DFT-r2SCAN gives Hf4GeN2 (Cmcm) an ε2^inter(3 eV) of 11 and an ε2^inter(5 eV) of 7.9.